Calculated properties

Calculations on a Ga atom (neighbours O at 1.82, 1.85 and 1.87 Å; nearest metal Zn at 2.81 Å; 1.49 Å from the defect) with the most spin in its sphere at an O vacancy (charge +1; the missing O was bonded to 1 In, 1 Ga and 1 Zn; nearest metals Ga at 1.5 Å, Zn at 2.0 Å, In at 2.4 Å, Zn at 3.0 Å and In at 3.6 Å) in low-density non-crystalline InGaZnO4 (mass density 5.24 g/cm³) with HSE06 on r2SCAN geometries (remark: a learned potential made the glass; this form is never the stable one in HSE06) yield a spin-up minus spin-down s-electron count in the atomic PAW sphere of 0.085 electrons, a spin-up minus spin-down p occupancy of the atom's PAW sphere of 0.103 electrons and an on-site d spin population (PAW sphere) of 0.013 electrons.